First-principles data

When triclinic Sc₅SeS₅ (P1̄) is calculated with DFT (r2SCAN), the formation energy from the elements is -2.2 eV per atom.
We ran DFT (r2SCAN) on Sr substituting for Y in YAgCu (I4mm) (1 in 9) and found that its unit-cell parameter a is 3.594 Å, its c-axis lattice parameter is 9.164 Å, its average of the 10 shortest interatomic distances from the doping site is 3.073 Å and its change in average atomic volume is 1.722 %.
We ran hybrid DFT (HSE06) on AlP (P42/mnm) and found that its average volume per atom is 21 Å³/atom.
When a substitutional Sb impurity at the Sn site (Sb_Sn) (site 2 of 2) in tetragonal NbPd₁₂Sn₃ (P4/mmm) (1/6 substitution) is calculated with DFT (r2SCAN), the substitution energy E_sub is 0.6 eV.
When tetragonal Zr₂AuAg (P4mm) is calculated with DFT (r2SCAN), the unit-cell parameter a is 3.511 Å and the c-axis lattice parameter is 6.468 Å.
We ran DFT (LDA) on the (010) surface of Tl2Cu2HfSe4 (C2/m) (7.7 Å film) and found that its calculated minimum direct energy gap is 1.145 eV.
We ran SevenNet-0 (machine-learned potential) on a substitutional As impurity at the Si site (As_Si) in tetragonal BaCuAlSi₂ (I4̄m2) (1/10 substitution) and found that its substitution energy E_sub is -0.6 eV.
When the (001) surface of triclinic NaIBr₃ (P1̄) (thickness t = 16.1 Å) is calculated with DFT-PBEsol, the mean nearest-neighbour distance is 2.684 Å, the slab thickness d between the centres of the outermost atoms is 15.79 Å and the separation of the closest pair of atoms is 2.481 Å.
When a neutral Al antisite on the Fe site (Al_Fe) (14-fold site) in tetragonal Fe₄CoAl (P4/mmm) (24-site supercell) is calculated with DFT (r2SCAN), the N(E) within ~0.4 eV of E_F is 0.551 states/eV per atom, the spin polarization around the Fermi energy is -44.15 %, the total magnetic moment per cell is 45.03 μB and the largest atomic spin magnetic moment is 2.903 μB.
When a neutral Ni antisite on the Cu site (Ni_Cu) (next to 11 Cu and 1 Ni) in monoclinic CoNi₂Cu₅ (Pm) (32-site supercell) is calculated with hybrid DFT (HSE06), the N(E) within ~0.4 eV of E_F is 0.252 states/eV per atom, the spin polarization around the Fermi energy is -15.41 %, the total magnetic moment per cell is 15.46 μB and the largest atomic spin magnetic moment is 2.210 μB.
We ran DFT (r2SCAN) on the (100) surface of tetragonal Mn₄RhCo₃ (I4/mmm) (thickness t = 8.1 Å) and found that its surface energy per unit area is 2.2 J/m².
We ran DFT (r2SCAN) on a (110) film of Ir2ZnAl (about 13 Å thick) (remark: doubtful) and found that its N(E) within ~0.2 eV of E_F is 0.467 states/eV per atom.